{"compound": "ordered Cd₀.₆Zn₀.₄Se₀.₄Te₀.₆(112̄0) surface", "space_group": "R3m, rhombohedral", "system": "film 6.5 angstroms in thickness", "method": "hybrid DFT (HSE06)", "average distance from each atom to its closest neighbor [Å]": 2.593, "geometric slab thickness excluding atomic radii [Å]": 5.064, "minimum interatomic distance [Å]": 2.393}